Simulation summary

According to r2SCAN+rVV10 shifted to the HSE06 gap, Sr4Bi2O (I4/mmm) has an ordinary-ray index of refraction at a wavelength of 589 nm of 3.60 and a refractive index n in the crystallographic c direction at λ = 589 nm of 3.42.